First-principles data

r²SCAN+SOC gives a Cl-for-Te substitution in Sc2TeSe (No. 194) (1-in-8 replacement) (remark: doubtful: it includes the strain energy of another functional's geometry) an energy of substitution of 0.3 eV. PET-OMat-S (machine-learned potential) predicts that a Cd-for-Au substitution (6-fold site) in Ni2AuIn2 (No. 156) (1-in-6 replacement) has an energy of substitution of -0.1 eV. DFT (LDA) predicts that a Cd-for-In substitution (site 1 of 2) in In2Ga2SeTe3 (No. 156) (1-in-8 replacement) (remark: doubtful: it includes the strain energy of another functional's geometry) has an energy of substitution of 0.5 eV. DFT-HSE06 gives a Zn-for-Al substitution (site 2 of 4) in TiWPt2Al4 (No. 25) (1-in-16 replacement) an energy of substitution of 0.7 eV. DFT (LDA) predicts that O substituting for N (next to 1 Al and 3 Ga) in GaAlN2 (R3m) (1 in 16) has an energy of substitution of -0.6 eV. PET-OMat-S (machine-learned potential) gives an Al-for-Zn substitution (site 1 of 3) in zinc selenide (No. 160) (1-in-12 replacement) an energy of substitution of 0.6 eV. r²SCAN+rVV10 gives a Ga-for-Pt substitution in L10 CoPt (No. 123) (1-in-16 replacement) an energy of substitution of -0.2 eV. MACE-MPA-0 (machine-learned potential) predicts that a Re-for-Ti substitution in corundum-type titanium(III) oxide (1-in-16 replacement) has an energy of substitution of 5.5 eV. r²SCAN+D3(BJ) predicts that a Ge-for-P substitution in TaPO5 (No. 129) (1-in-8 replacement) has an energy of substitution of 5.2 eV. r²SCAN-L gives a Zr-for-Ca substitution in CaPd2Sb (No. 62) (1-in-8 replacement) (remark: doubtful: it includes the strain energy of another functional's geometry) an energy of substitution of 1.0 eV. SevenNet-0 (machine-learned potential) gives a Ru-for-Si substitution in thortveitite (scandium disilicate) (No. 12) (1-in-8 replacement) an energy of substitution of 7.1 eV. DFT (LDA) predicts that a Sb-for-W substitution (site 2 of 2) in W2MoVSe8 (No. 25) (1-in-4 replacement) (remark: doubtful: it includes the strain energy of another functional's geometry) has an energy of substitution of 4.5 eV. DFT-r2SCAN gives a Mn-for-Zn substitution in chalcopyrite zinc tin arsenide (1-in-8 replacement) an energy of substitution of 0.1 eV. TM predicts that Sb substituting for Ge (5-fold site) in LaNiGe3 (I4mm) (1 in 15) (remark: doubtful: it includes the strain energy of another functional's geometry) has an energy of substitution of 0.7 eV. r²SCAN-L predicts that a Fe-for-Sn substitution in Ruddlesden–Popper Ba3Sn2O7 (1-in-4 replacement) (remark: doubtful: it includes the strain energy of another functional's geometry) has an energy of substitution of 1.8 eV. DFT-HSE06 gives a Pd-for-Ag substitution (14-fold site) in LaAg8Cu4 (No. 12) (1-in-16 replacement) an energy of substitution of -0.8 eV. DFT-r2SCAN gives a Sc-for-Hf substitution (site 1 of 2) in Hf2TiNbSi8 (No. 6) (1-in-4 replacement) an energy of substitution of -0.2 eV. PET-OMat-S (machine-learned potential) gives a Ga-for-Zn substitution in ZnMn2Te4 (No. 141) (1-in-4 replacement) an energy of substitution of 0.2 eV. r²SCAN+D3(BJ)-ATM predicts that a F-for-O substitution in Na2LaO6I (No. 148) (1-in-18 replacement) (remark: doubtful: it includes the strain energy of another functional's geometry) has an energy of substitution of -1.0 eV. DFT-r2SCAN predicts that W substituting for Pd in B2 PdAl (Pm-3m) (1 in 16) (remark: doubtful) has an energy of substitution of 2.3 eV. DFT-HSE06 gives an As-for-In substitution (site 1 of 2) in cubic indium oxide (1-in-16 replacement) (remark: doubtful: it includes the strain energy of another functional's geometry) an energy of substitution of 2.7 eV. BLYP gives a Cu-for-Cr substitution in C15 TiCr2 (1-in-16 replacement) (remark: doubtful: it includes the strain energy of another functional's geometry) an energy of substitution of 1.0 eV. DFT-HSE06 gives a Hf-for-Ca substitution (site 2 of 2) in CaPd3Si2 (No. 44) (1-in-6 replacement) an energy of substitution of 1.7 eV. DFT-PBEsol gives a Ge-for-Al substitution in InGaAlSb3 (No. 38) (1-in-4 replacement) an energy of substitution of 0.2 eV.